* a-MoO3 with 4.1 OH/nm² (Mo native oxide model), reaction C4H12NSi* + H2O → C4H13NOSi + H* at a full inhibitor layer of bis(dimethylamino)dimethylsilane (bound by SiMe2(NMe2)2 + H* → SiC4H12N* + C2H7N; 2.0 per nm²), cell footprint 1.46 nm²: rev-vdW-DF2//r2SCAN+rVV10 (remark: r2SCAN+rVV10 missed its lab check on layers' densities and losses; one patch of a glass that a learned potential made) overall energy change of reaction from isolated reactants to isolated products 0.84 eV
* hydroxylated monoclinic HfO2(-111), with 2.3 terminal OH and 2.3 bridging OH per nm², reaction BuSH → SBu* + H* (by S-H scission; BuSH = butanethiol), 1.31 nm² cell: rev-vdW-DF2//r2SCAN+rVV10 (remark: not checked against measurements) adsorbed-product state energy with respect to the isolated reactants -0.99 eV